First-principles data

compound & symmetry & system & functional & remark & result \\
\hline
monoclinic ZrO2 & P21/c & S on O's site, charge +1, spin 1/2, on the O site with 3 Zr at a mean 2.09 Å, about C1 symmetry, nucleus: S with 2 O at 2.34 to 2.60 Å and 4 Zr at 2.45 to 2.94 Å, part of the defect and with the most spin & hybrid DFT (HSE06) & this charge is never the stable one; the isotropic part lacks core polarization & isotropic ³³S hyperfine coupling a 28.0 MHz; axial ³³S hyperfine coupling b (A∥ = a + 2b) 58.7 MHz \\
hydroxylated bixbyite In2O3(111) surface with 3.4 bridging OH groups per nm² & - & C atom (in C2F3O2; bonded to 3 F and C) of the adsorbed product of the step OH* + CF3COOH → O2CCF3* + H2O, coverage 0.56 per nm² & HSE06 ΔSCF on r2SCAN+rVV10 geometries & not checked against measurements; the product may have lower forms & core-level C 1s binding-energy shift (relative to C bonded to 3 F and C in gaseous CF3COOH) -2.12 eV \\
elemental ruthenium & P63/mmc & Mn_Ru-N_i pair, 96-site supercell, 4.26 Å apart, sharing 1 host neighbour, N beside 6 Ru & DFT (r2SCAN) & - & change in the relaxation volume on pairing -0.3 Å³; largest displacement of a host atom 0.15 Å; Bader charge of Mn 0.68 e; shortest Mn-Ru distance 2.57 Å; displacement of Mn off the lattice site 0.01 Å; Bader charge of N -1.09 e \\
Al3Pd2 & P-3m1 & suspended (11-20)-oriented film, 0.84 nm in thickness,, 4 atomic layers, 300 K, current along [0001], by projection on atomic spheres & DFT (r2SCAN) & - & share of the ballistic conductance (layer 1 from the top, Al/Pd) 26.6 %; share of the ballistic conductance (layer 2 from the top, Al/Pd) 23.4 % \\
amorphous SiO2 with 4.1 OH per nm² & - & C atom (in a molecule with no bond to the surface; bonded to 3 H and C; 2.9 Å above the adsorbate-free surface's top heavy atom) of intact adsorbed (3-aminopropyl)triethoxysilane, coverage 0.69 per nm² & PBEsol ΔSCF on r2SCAN+rVV10 geometries & not checked against measurements; one small patch, and a learned potential made the glass; the surface is metastable, as it has a lower form & core-level C 1s binding-energy shift (relative to C bonded to 3 H and C in gaseous APTES) 0.80 eV \\
the reaction O3* → O2* + O* on Ir(100) & - & - & harmonic transition-state theory on optB88-vdW//rev-vdW-DF2 & the same calculation in rev-vdW-DF2 missed its lab check on barriers; it probably has a faster way to split; no saddle, as the path falls straight to the products; a reactant or product has no intact minimum & log10 of the backward rate constant in s⁻¹ (300 °C, per site at unit coverages) -8.0 \\
amorphous Al2O3 surface with F at an areal density of 7.2 atoms/nm² & - & surface Al atom (bonded to 4 O and F, and to O of the adsorbate; 1.9 Å below the adsorbate-free surface's top heavy atom) beside intact adsorbed CO2, coverage 0.90 per nm² & r2SCAN ΔSCF on r2SCAN+rVV10 geometries & its lab check passed, but had no case like this; one small patch, and a learned potential made the glass; the surface is metastable, as it has a lower form & core-level Al 2p3/2 binding-energy shift (relative to the substrate's own line) 0.97 eV; initial-state part of the Al 2p3/2 shift (relative to the substrate's own line) 0.77 eV; final-state (screening) part of the Al 2p3/2 shift (relative to the substrate's own line) 0.20 eV \\
reaction SiH3N(CH3)2* → N(CH3)2* + SiH3* on Si-terminated IrSi(011) (axes b < a < c) precovered with 5.1 F per nm² & - & 1.57 nm² cell & r2SCAN+rVV10//rev-vdW-DF2 & the same calculation in rev-vdW-DF2 missed its lab check on clean surfaces' barriers; it may split as it lands; the surface itself rearranges; only an estimate, as no saddle converged & activation barrier from the adsorbed reactant 0.86 eV \\
amorphous ternary oxide containing indium and zinc in a mole ratio of 5 to 1 & - & Zn atom (neighbours O at 1.95, 2.05, 2.05 and 2.19 Å; H at 1.89 Å; nearest metal In at 3.06 Å; 1.89 Å from the defect) at an O vacancy holding one H (charge +1; as H on metal; the missing O was bonded to 3 In and 1 Zn; nearest metals In at 1.8 Å, In at 2.0 Å, Zn at 2.2 Å, In at 2.4 Å and In at 3.4 Å) & DFT (r2SCAN) & not checked against measurements; a learned potential made the glass; includes a lasting rearrangement of the glass; without the cell's charged background, about 0.2 eV higher per unit of positive charge; with the core hole its sign may differ & initial-state Zn 1s binding-energy shift (relative to its element's mean in the defect-free film) 0.64 eV; initial-state Zn 1s binding-energy shift (relative to the same atom without the defect) 0.34 eV \\
zinc-blende GaAs & F-43m & As on Ga's site next to B on Ga's site, charge +1, spin 1/2, about Cs symmetry, nucleus: As with 3 Ga at 2.46 to 2.47 Å and 1 As at 2.57 Å, 4.5 Å from the atom with the most spin & PBEsol on HSE06 geometries & - & quadrupole coupling eQVzz/h of ⁷⁵As 115 MHz; net spin on the atom (in its Voronoi cell) 0.174 electrons \\
single-layer TiOBr2 with the NbOI2-type structure & - & relaxed from a polar start & DFT-LDA & not checked against measurements & valence band maximum relative to the vacuum above -6.761 eV; conduction band minimum relative to the vacuum above -5.648 eV \\
gas-phase reaction e + V(NCO)4 → NCO⁺ + V(NCO)3 + 2e & - & - & PBE0-D3(BJ)//ωB97X-D3(BJ) & not checked against measurements; a structure keeps a stray imaginary mode & thermochemical threshold energy at 0 K 15.01 eV \\
H_i near the a-Y2O3/a-SiO2 interface & - & 1.3 Å into the amorphous SiO2 from interface 1, bonded to 1 O at charge +1, bonded to 1 Si at charge -1 & hybrid DFT (HSE06) & one site in one model; includes a wider rearrangement of the stack; not converged with the cell's size; this method missed its lab check; includes rebonding & mass-weighted displacement ΔQ between the charge states (+1/-1) 18.6 amu^½ Å \\
bare InP(110) & - & surface P atom (bonded to H and 3 In; 0.4 Å below the adsorbate-free surface's top heavy atom) beside the adsorbed product of the step NH3 → NH2* + H* (NH3 dissociates at a bond to H), coverage 0.68 per nm² & r2SCAN on r2SCAN+rVV10 geometries & the product may have lower forms & Bader charge of P (ground state) -0.17 e; Bader charge of P (with the core hole, counting its charge) -0.52 e \\
cubic yttrium(III) oxide & Ia-3 & iron substitutional on yttrium, charge +1, spin 2, on the Y site with 6 O at a mean 2.28 Å, about Ci symmetry, nucleus: O with 1 Fe at 1.94 Å and 3 Y at 2.37 to 2.43 Å, 1.94 Å from the atom with the most spin, mean of 2 alike & DD-PBE0 on HSE06 geometries & - & isotropic ¹⁷O hyperfine coupling a -4.33 MHz; axial ¹⁷O hyperfine coupling b (A∥ = a + 2b) 3.88 MHz; quadrupole coupling eQVzz/h of ¹⁷O -5.80 MHz; net spin on the atom (in its Voronoi cell) -0.009 electrons \\
antiferrodistortive strontium titanium oxide & - & chromium substitutional on titanium, charge +1, spin 1/2, about C1 symmetry, nucleus: Cr with 6 O at 1.75 to 2.11 Å, part of the defect and with the most spin & DD-PBE0 on HSE06 geometries & not checked against measurements; some of the distortion may be the host's own & quadrupole coupling eQVzz/h of ⁵³Cr -3.63 MHz \\
HCN* → CN* + H* on Al/Cu-terminated θ-CuAl2(101) & - & - & r2SCAN+rVV10//rev-vdW-DF2 & not checked against measurements & reaction energy (each species adsorbed separately) 0.12 eV \\
In-Ga-Zn oxide (amorphous, 1:3:6 metal atomic ratio) & - & Zn atom (neighbours O at 1.85, 1.93, 1.95 and 2.00 Å; nearest metal Zn at 2.82 Å; 5.89 Å from the defect) at an O vacancy holding one H (charge 0; as H on metal; the missing O was bonded to 1 Ga and 3 Zn; nearest metals Zn at 1.5 Å, Ga at 2.0 Å, Zn at 2.5 Å, Ga at 3.1 Å and Zn at 3.1 Å) & DFT (r2SCAN) & a learned potential made the glass; this form is never the stable one in HSE06 & net s spin on the atom (in its PAW sphere) 0.002 electrons; net p spin on the atom (in its PAW sphere) 0.003 electrons; net d spin on the atom (in its PAW sphere) 0.002 electrons \\
O interstitial in 1:2:1 (In:Ga:Zn) amorphous In-Ga-Zn oxide & - & mean over sites & DD-PBE0 + transition-state theory with r2SCAN prefactors & a learned potential made the glass; not checked against measurements; it may sooner change its charge at some sites; a lower hop is often missed & log10 of the lowest-barrier hop's rate per second (charge -2, the spare oxide ion moves on, at 100 °C) 0.8; log10 of the lowest-barrier hop's rate per second (charge -2, the spare oxide ion moves on, at 250 °C) 4.4; log10 of the lowest-barrier hop's rate per second (charge -2, the spare oxide ion moves on, at 400 °C) 6.4 \\
aqueous cleavage of the Si-O bond of Si(OH)2-O in the ring Si(OH)2O(SiH2O)3 (a cluster model of SiO2) by HF with H3PO4 & - & 3 further explicit waters, etchant at 1 mol/L, its parts already together, associative path & r2SCAN-D4/SMD//B3LYP-D4 & this method missed its lab check & Gibbs energy of the reactant complex relative to the separated reactants (25 °C) 10.2 kJ/mol; Gibbs energy of the first transition state relative to the separated reactants (Si-F forms and H transfer, 25 °C) 50.8 kJ/mol; Gibbs energy of the intermediate relative to the separated reactants (adduct, 25 °C) 37.0 kJ/mol; Gibbs energy of the product complex relative to the separated reactants (25 °C) 3.3 kJ/mol \\
m-hafnium dioxide & - & strontium substitutional on hafnium paired with a tungsten substitutional on hafnium, charge +1, spin 1/2, about C1 symmetry, nucleus: W with 7 O at 1.80 to 2.24 Å, part of the defect, 3.87 Å from the atom with the most spin & r2SCAN on HSE06 geometries & this charge is never the stable one & net spin on the atom (in its Voronoi cell) -0.001 electrons \\
a shorted capacitor of tetragonal (P4mm) KNbO3 (001) between Ru-ended RuAl(001) electrodes & - & 16 cation planes thick, ending in NbO2 below and KO above, CsCl-type RuAl strained to fit the film, abrupt single-domain model, polarized away from the top interface, planes counted from the interface that the polarization points away from & r2SCAN+rVV10 & not checked against measurements; the electrode is strained by up to 5.8% & out-of-plane polar cation-anion offset in cation plane 1 0.35 Å; out-of-plane polar cation-anion offset in cation plane 2 0.10 Å; out-of-plane polar cation-anion offset in cation plane 3 0.11 Å; out-of-plane polar cation-anion offset in cation plane 4 0.13 Å; out-of-plane polar cation-anion offset in cation plane 5 0.08 Å; out-of-plane polar cation-anion offset in cation plane 6 0.13 Å \\
Al & Fm-3m & randomly placed S atoms on Al sites, 2.9 per 100 lattice sites & r2SCAN on PBEsol geometries & many defects may have changed form on relaxing & density of states at the Fermi level 0.37 states/(eV atom) \\
trimolybdenum silicide & Pm-3n & Ir solute, rich limits set by the pure elements or spontaneous vacancies, ignoring other compounds & RPBE on r2SCAN geometries & not checked against measurements & equilibrium activation energy of diffusion as an interstitial, from its most stable site (Mo-rich) 6.96 eV; equilibrium activation energy of diffusion as an interstitial, from its most stable site (Si-rich) 6.32 eV \\
indium gallium zinc oxide & P2/m & aluminum substitutional on zinc paired with a zinc vacancy, with its cations ordered, net spin 1 μB at charge 0 and 0 μB at charge -1 & r2SCAN + one-dimensional multiphonon theory with HSE06 coupling & one charge is never the lowest (negative U); such values missed their lab check badly, and real capture can be far faster & direct multiphonon capture cross-section at 300 K (electron capture at charge 0) 4.5e-22 cm² \\
intermediate in the aqueous cleavage of the Si-O bond of Si(OH)-O at a corner of the cube Si8O12, whose other corners bear H (a cluster model of SiO2) by water (helped by H3PO4) & - & 3 further explicit waters, etchant at 1 mol/L, associative path; at this point: adduct & ωB97M-V/SMD//B3LYP-D4 & - & Si-O Wiberg bond order (bond to the leaving group) 0.50; intrinsic atomic orbital charge on the central Si 1.86 e; intrinsic atomic orbital charge on the leaving O -1.00 e \\
Na2Si2O5 with an amorphous structure & - & reaction Na-O + NH3 → Na-NH2 + H-O of one molecule with one Na-O bond, at one 2.24 Å bond picked as typical, with the attacked Na bonded to 5 O, and the leaving O to 1 Si and 3 Na at angles of 86°, 116° and 120° to the bond & PBE0-D3(BJ) on r2SCAN+rVV10 geometries & a learned potential made the glass; the attacked bond doesn't fully break; a higher saddle may lie on the way & calculated gap of the cell at Γ (at the transition state) 4.86 eV \\
F at the coincidence-site interface joining Cu(001) to TiN(001) & - & one solute atom per 0.83 nm², matched at 13:9 surface cells, rotated by 33.7°, TiN strained by 1.5% and 1.5% & DFT (r2SCAN) & not checked against measurements; an idealized interface, with no sites tried inside the TiN & free-surface segregation energy from a substitutional site in bulk Cu (negative if bound) (solute on the TiN fracture surface) -3.86 eV \\
reaction AlH3(N(CH3)3)* → AlH3* + N(CH3)3* on Al-terminated RuAl(100) precovered with 7.4 CO per nm² & - & 1.07 nm² cell & harmonic transition-state theory on r2SCAN+rVV10//rev-vdW-DF2 & the same calculation in rev-vdW-DF2 missed its lab check on clean surfaces' barriers; only an estimate, as no saddle converged; may be too fast, as any rise to the separated fragments isn't counted & log10 of the forward rate constant in s⁻¹ (200 °C) -0.3; log10 of the forward rate constant in s⁻¹ (300 °C) 2.2; log10 of the forward rate constant in s⁻¹ (400 °C) 4.0; log10 of the reaction probability per collision from the gas (300 °C, if the layer doesn't block it) 0.0 \\
Cr-substituted GaN in the layered hexagonal phase, kept flat, with Cr at 16.7% cation-site occupancy & - & stress-free, one quasi-random Ga40Cr8N48 cell & r2SCAN+rVV10 & not checked against measurements & energy relative to the wurtzite phase 335.7 meV per formula unit \\
step in which adsorbed cyclo[CH2CH2CH2CH2CH2CH] gives up H to the Si/Ti-terminated TiSi2(131) surface of the C54 phase (axes a < b < c), leaving cyclo[CH2CH2CH2CH2CHCH]* & - & - & optB88-vdW//rev-vdW-DF2 & the same calculation in rev-vdW-DF2 missed its lab check & activation barrier from the adsorbed reactant 0.79 eV \\
missing oxygen atom with 2 added hydrogen atoms near the Si(001)/Si4O5N2 interface & - & 1.5 Å into the amorphous Si4O5N2 from interface 1 & hybrid DFT (HSE06) & one site in one model; not checked against measurements & passivation reaction energy (negative if exothermic) exchanging atoms with H2 molecules (Fermi level at mid-gap of Si) -0.13 eV \\